Simulation summary

aqueous-phase rupture of the Si–O linkage in Si(OH)F2-OSiH3, a cluster mimicking SiO2, by OH⁻ in the presence of N(CH3)4⁺, associative reaction path, 1 M etchant as a preformed complex, 3 added explicit waters by ωB97M-V/SMD//B3LYP-D4 (remark: this method missed its lab check) → free energy of the pre-reaction complex with respect to the isolated reactants at 25 °C -44.4 kJ mol⁻¹, Gibbs activation energy ΔG‡ of TS1 measured from the separate reactants (2 H transfers with formation of the Si-O bond, 25 °C) 10.7 kJ mol⁻¹, ΔG(separated reactants → intermediate adduct) at 25 °C -62.4 kJ mol⁻¹, Gibbs free energy change ΔG on going from the separated reactants to the second TS (Si–O scission) at 25 °C -3.2 kJ mol⁻¹, ΔG(separated reactants → product complex) at 25 °C -38.6 kJ mol⁻¹
wurtzite ZnO with Ca on 8.33% of the cation sites, (0001) film at +2% biaxial strain, one quasi-random Zn44Ca4O48 cell by r2SCAN+rVV10 (remark: not checked against measurements) → static dielectric tensor component ε_11 = ε_22 at constant strain (3 ∥ c) 8.92, κ_33 (static, fixed strain) 10.44
amorphous phase of In-Ga-Zn-O with 2:1:2 cation stoichiometry, In atom (bonded to 5 O and 1 H; to 6 O without the defect; 2.13 Å from the defect) at an O vacancy holding one H (charge -1; as H on metal; the missing O was bonded to 2 In and 2 Zn; nearest metals Zn at 2.0 Å, In at 2.1 Å, In at 2.3 Å, Zn at 2.4 Å and Ga at 2.7 Å) by DFT-r2SCAN (remark: such values missed their lab check, which had only other elements; a learned potential made the glass; it may ionize in a larger cell; metals trap two of the electrons, and in HSE06 such forms are almost never as stable as charge +1) → ¹¹⁵In nuclear quadrupole coupling constant (C_Q) 139 MHz, quadrupolar asymmetry 0.70
NiSi2, B step (close-packed, with a triangular microfacet) on the (111) surface, fluorite structure, unreconstructed, terrace ending in a whole Si-Ni-Si layer, one layer high, from the vicinal (221) surface with terraces 11.0 Å wide, third lowest-energy edge termination in PBEsol at midway chemical potentials, whose least coordinated atom is Si with 4 neighbours, with 1 more Si atom per period than the crystal and its terraces would have, for the Ni atom with 7 neighbours within 2.80 Å by DFT-PBEsol → displacement u_⊥ from the bulk lattice site (normal to the vicinal plane, positive outwards) -0.02 Å, average change from bulk in the lengths of bonds to neighboring atoms -0.2 %, centre of the occupied d band (ε_d − E_F) -3.13 eV
Si + Se system (two neutral atoms in free space), head-on impact, CM-frame energies, lowest electronic state obtained by scalar-relativistic LDA (remark: not checked against measurements) → classical turning point at 1 eV 1.541 Å, classical turning point at 3 eV 1.499 Å, classical turning point at 10 eV 1.391 Å, classical turning point at 30 eV 1.214 Å, classical turning point at 100 eV 0.944 Å, classical turning point at 300 eV 0.708 Å
tetragonal (P42/nmc) HfO2 with Sc on 6.25% of the cation sites and W on 3.12% of the cation sites, stress-free, one quasi-random Hf29Sc2WO64 cell by DFT-r2SCAN (remark: not checked against measurements; the tetragonal cell is distorted, and is tetragonal only on average) → calculated energy gap (counting any defect levels) 3.3 eV
Cr + Ga system (two neutral atoms in free space), lowest-energy spin-unrestricted solution found by scalar-relativistic ωB97M-V (remark: unlike r2SCAN's) → net number of unpaired electrons at 1.6 Å 3
*HCN → *CN + *H on the Al/Co-terminated CoAl(110) facet by r2SCAN+rVV10//rev-vdW-DF2 (remark: not checked against measurements; the slab's lower magnetic state isn't used) → energy of reaction with all species adsorbed separately -0.03 eV
H2S on Ge(100)-(2×1) with each dimer atom capped by a single Cl, not dissociated, surface concentration 0.78E14 cm-2 by RPA@PBEsol//r2SCAN+rVV10 (remark: not checked against measurements) → adsorption energy (negative if bound) -0.12 eV
Ru(0001), with a quarter layer of O in hcp hollows (2×2), C atom (in C6H5S; bonded to 2 C and S, and to Ru of the surface) of reacted PhSH (split into C6H5S (on O and Ru) and H (on Ru)), coverage 0.99 per nm² by r2SCAN ΔSCF on r2SCAN+rVV10 geometries (remark: not checked against measurements; other products may be lower) → core-level C 1s binding-energy shift (relative to C bonded to 2 C and S in gaseous PhSH, after adding the adsorbate-free surface's work function) -1.74 eV, initial-state part of the C 1s shift (relative to C bonded to 2 C and S in gaseous PhSH, after adding the adsorbate-free surface's work function) 1.17 eV, final-state (screening) part of the C 1s shift (relative to C bonded to 2 C and S in gaseous PhSH, after adding the adsorbate-free surface's work function) -2.91 eV
aqueous Ge-H bond breaking on germanium (GeH(GeH3)2-H cluster) with NH3 as the etching species, 1 M etchant, +3 explicit H2O, direct reaction, no adduct formed by ωB97M-V/C-PCM//B3LYP-D4 (remark: this method missed its lab check) → free energy of the pre-reaction complex with respect to the isolated reactants at 25 °C 41.5 kJ mol⁻¹, ΔG(separated reactants → intermediate) at 25 °C, with the bond cleaved and a new substituent on the central atom 188.4 kJ mol⁻¹, G_rel of the 2nd TS (2 H transfers, T = 25 °C, zero at isolated reactants) 192.3 kJ mol⁻¹, ΔG(separated reactants → product complex) at 25 °C 62.4 kJ mol⁻¹
Σ49 (853)[-111] symmetric tilt grain boundary in diamond-cubic Si by DFT-r2SCAN (remark: from thin grains and few k-points, so it can be tenths of an eV off; a lower structure may exist; may depend on the cell's size) → highest occupied level vs. bulk VBM -0.10 eV, lowest unoccupied level measured from the bulk CBM 0.11 eV
macedonite (lead titanate), substitutional As on the O site, 1b site, CN = 1 (Ti), d_avg = 1.76 Å by G₀W₀@r2SCAN + r2SCAN relaxation energies (remark: an unsure finite-size correction; the host's gap is unsure; not converged with the cell's size; not checked against measurements) → (5+/3+) CTL above the VBM 1.32 eV
N_2O≡Si dangling bond near the Si(001)/Si2N2O interface, 3.4 Å into the amorphous Si2N2O from interface 2, total charge 0, reaction: Si-H + H2O → Si-OH + H2 by DFT-r2SCAN (remark: one path at one site in one model; only H's modes are counted; not checked against measurements) → ΔZPE of the forward barrier for H -0.163 eV, ΔE_ZPE‡ (forward, D) -0.116 eV, ZPE(transition state) − ZPE(final state) for hydrogen 0.040 eV, zero-point energy correction to the reverse barrier for deuterium 0.029 eV, reaction ZPE change, products minus reactants, with ¹H -0.204 eV, zero-point vibrational energy (ZPVE) correction to the energy of reaction, deuterium case -0.144 eV
polar orthorhombic (Pca21) ZrO2 with Ge on 6.25% of the cation sites, (001) film, equibiaxial strain -3%, one SQS realization (Zr30Ge2O64), lowest unconstrained path found for polarization switching in 32 f.u. by DFT (LDA) (remark: not checked against measurements; the path passes a structure below both polar states) → transition-state energy for polarization switching, relative to the initial polar state 6.0 meV per formula unit
amorphous SiO2 with 4.1×10¹⁴ OH/cm², reaction O-H* + Mo(C6H6)2 → O-Mo(C6H6)(C6H6·H)* at a full inhibitor layer of (dimethylamino)trimethylsilane (bound by SiMe3(NMe2) + H* → SiC3H9* + C2H7N; 2.8 per nm²), less one molecule per cell,, at a gas pressure of 10 Pa, in a 1.45 nm² simulation cell by transition-state theory on r2SCAN+rVV10 (remark: not checked against measurements; a structure isn't fully relaxed; one patch of a glass that a learned potential made; the slab has a lower form; with estimated vibrations) → log₁₀ of the forward reaction rate per surface site (s⁻¹) at 250 °C, back reaction ignored -14.4
manganese substituting for aluminum at the (211) twin boundary in θ-CuAl2, substituted for the most compressed Al atom, one solute atom per 0.74 nm² of grain boundary by DFT-r2SCAN (remark: not checked against measurements) → E_seg relative to a substitutional site in bulk CuAl2 (negative if bound) -0.15 eV
trinickel aluminide in Pm-3m, B_i migration by r2SCAN+rVV10 + harmonic transition-state theory on rescaled r2SCAN geometries and vibrations (remark: not checked against measurements; run without spin, though r2SCAN would give the crystal moments) → log₁₀[D(100 °C)/(m² s⁻¹)] -39.5, log₁₀[D(400 °C)/(m² s⁻¹)] -24.3, log₁₀[D(800 °C)/(m² s⁻¹)] -17.2, diffusion E_a (local Arrhenius slope, 400 °C) 2.53 eV, log₁₀[D₀/(m² s⁻¹)] at 400 °C -5.3
wurtzite ZnO with Li on 8.33% of the cation sites and Ga on 8.33% of the cation sites, stress-free, one quasi-random Zn40Li4Ga4O48 cell by r2SCAN+rVV10 → ECN(Zn) 3.9, mean Zn bond length 1.961 Å, ECN(Li) 4.0, mean Li bond length 1.956 Å, ECN(Ga) 4.0, mean Ga bond length 1.865 Å
Kr + Sb system (two neutral atoms in free space), lowest electronic state located, positive if the negative end points away from Sb by scalar-relativistic r2SCAN → μ at 0.3 Å separation -3.11 D, μ at 0.35 Å separation -2.32 D, μ at 0.4 Å separation 2.87 D, μ at 0.45 Å separation -0.28 D, μ at 0.5 Å separation -2.06 D, μ at 0.6 Å separation -1.71 D
gas-phase dissociation Rh(MeCp)(C2H4)2 → Rh(C2H4)2 + MeCp by PBE0-D3(BJ)//ωB97X-D3(BJ) (remark: not checked against measurements) → ΔE_diss(0 K) 3.32 eV
amorphous phase of In-Ga-Zn-O with 1:3:2 cation stoichiometry, Ga atom (bonded to 5 O; 2.76 Å from the defect) at interstitial H (charge +1; as a hydroxyl; nearest metals Zn at 2.4 Å, Zn at 2.5 Å, Ga at 2.6 Å, Zn at 2.7 Å and In at 2.7 Å) by DFT-r2SCAN (remark: such values missed their lab check; a learned potential made the glass) → C_Q (e²qQ/h) of ⁷¹Ga 16.5 MHz, quadrupolar asymmetry 0.23
an isolated pair of neutral Si and Rh atoms, lowest electronic state found by scalar-relativistic r2SCAN → energy of the next electron configuration found above the lowest at 0.9 Å separation 0.46 eV, energy of the next electron configuration found above the lowest at 1 Å separation 0.37 eV, energy of the next electron configuration found above the lowest at 1.1 Å separation 0.04 eV, energy of the next electron configuration found above the lowest at 1.2 Å separation 0.38 eV, energy of the next electron configuration found above the lowest at 1.3 Å separation 0.72 eV, energy of the next electron configuration found above the lowest at 1.4 Å separation 0.98 eV
bare molybdenum (110) substrate, band of the twist of NH2 bonded to two Mo (one mode per cell) at the reacting site after the step NH3 → NH2* + H* (NH3 dissociates at a bond to H), computational cell 1.1 nm² in area by DFT-PBEsol (remark: not checked against measurements; the product may have lower forms) → IR intensity per cell with the field normal to the surface 0.1 km/mol
Ta/N co-substituted rutile TiO2 (1 Ti-site Ta and 1 O-site N per 16 f.u.), most stable of the configurations tested, unstressed, monoclinic Cm, axes as in ideal rutile with a ≤ b by DFT (LDA) (remark: not checked against measurements; functionals disagree on how polar it is; undoped rutile TiO2 comes out much too soft; includes local shifts around the defects) → average polar displacement of Ti along a 0.009 Å, mean Ti polar displacement along the b axis 0.009 Å, average polar displacement of Ti along c 0.000 Å
ordered Sc0.125Al0.875N in Cm, substitutional Ba on the Sc site, chemically ordered alloy by DFT-HSE06 (remark: not checked against measurements) → ZPL (e⁻ capture at q = 0) 3.49 eV, relaxation energy for electron capture in charge state 0 0.86 eV, mean phonon energy E_ph for capture of an electron by the 0 charge state 69 meV, lower bound on the HR factor for electron capture at charge 0 12.5, classical energy barrier to non-radiative electron capture by the defect in charge state 0 2.02 eV, emission maximum assuming radiative electron capture by a center of charge 0 2.63 eV
hexagonal close-packed titanium, Mn on a lattice site by DFT-PBEsol (remark: this method missed its lab check) → defect relaxation volume -5.0 Å³, biaxial strain coefficient of the formation energy, (001) plane, tensile strain positive 40 meV/%, slope of defect formation energy vs. axial tensile strain, uniaxial stress in the [100] direction 11 meV/%
host O atom near the interface of a-HfO2 on a-InGa3Zn2O8, 1.7 Å into the amorphous InGa3Zn2O8 from interface 2, total charge +1, reaction: O-H → H on another O, sought towards the channel's middle by r2SCAN + transition-state theory with a kT/h prefactor (remark: one path at one site in one model; not checked against measurements) → common logarithm of the forward rate coefficient in s⁻¹, with zero-point correction, at 125 °C 8.6, common logarithm of the forward rate coefficient in s⁻¹, with zero-point correction, at 400 °C 10.6, common logarithm of the zero-point-corrected back-reaction rate in s⁻¹ at 125 °C 0.7, common logarithm of the zero-point-corrected back-reaction rate in s⁻¹ at 400 °C 5.9
polar dissociation of an isolated ReO3 molecule to ReO2⁺ and O⁻ by electron impact by ωB97M-V//ωB97X-D3(BJ) (remark: not checked against measurements; a ground state's spin is unsure) → thermochemical onset at 0 K 14.24 eV
non-crystalline In2O3, O atom (neighbours In at 2.01 Å (which has 5 O), In at 2.06 Å (5 O), In at 2.12 Å (6 O); 2.94 Å from the defect) at an O vacancy (charge +2; the missing O was bonded to 4 In; nearest metals In at 2.5 Å, In at 2.6 Å, In at 2.6 Å, In at 2.8 Å and In at 3.3 Å), 1 eV broadening applied, energy calibrant: measured ZnO peak by LAK with a full core hole on r2SCAN geometries (remark: not checked against measurements; a learned potential made the glass) → O K-edge σ_abs at peak 1 of 4 1.06 Mb, oxygen K-edge photoabsorption cross section at peak 2 of 4 0.65 Mb, O K-edge XANES peak cross-section (peak 3 of 4) 0.52 Mb, O K-edge XAS peak cross-section (peak 4 of 4) 0.46 Mb
Pt-substitutional Rh in freestanding ML 1T-PtS2 by rev-vdW-DF2 (remark: such values missed their lab check) → (+/0) CTL above the VBM -0.23 eV, (+/0) CTL below the CBM 1.99 eV, charge-state transition energy E(+1/0) on the absolute vacuum scale -6.79 eV, (0/-) CTL above the VBM 0.68 eV, (0/-) CTL below the CBM 1.08 eV, charge-state transition energy E(0/-1) on the absolute vacuum scale -5.88 eV
a-InGaZnO4 with OH coverage of 6.9 nm⁻², surface Ga atom (bonded to H and 3 O; 1.0 Å below the adsorbate-free surface's top heavy atom) beside reacted B2H6 (split into B2H5 (on O) and H (on Ga)), coverage 0.86 × 10¹⁴ cm⁻² by r2SCAN ΔSCF on r2SCAN+rVV10 geometries (remark: its lab check passed, but had no case like this; one small patch, and a learned potential made the glass; the surface is metastable, as it has a lower form; its calibration, in a metal, may not carry over; other products may be lower) → Ga 2p3/2 XPS binding energy referred to the vacuum level of the surface before adsorption and calibrated to a single measured peak 1121.99 eV